Simulation summary

[AM05] 4H-Ag (space group P6₃/mmc, #194), substitutional cadmium (Cd_Ag) (site 2 of 2), 1-in-36 replacement (remark: doubtful): density of states within about 0.4 eV of the Fermi energy = 0.243 states/eV per atom